Simulation summary

At the MACE-MPA-0 (machine-learned potential) level, a neutral S-on-Mo antisite in ZrMoS4 (Pmma) (24-atom cell, from the pure elements) (remark: doubtful: it includes the strain energy of another functional's geometry) shows a ΔE_f of 4.71 eV.